| compound | space group | method | result |
|---|---|---|---|
| Pd-Pt-Bi compound Pd4Pt2Bi | C2/m, no. 12 | r2SCAN | heat of formation -0.14 eV per atom |
| La-Ru-In compound La6RuIn2 | P-62m, no. 189 | r2SCAN | g(EF) 1.15 per eV per atom |